Computed values

InGeS3 [P-31m]; LDA; calculated smallest direct gap: 1.546 eV
Al$_{5}$P$_{4}$As [I$\bar{4}$m2], -2.4% [100] uniaxial strain; HSE; calculated smallest direct gap: 2.202 eV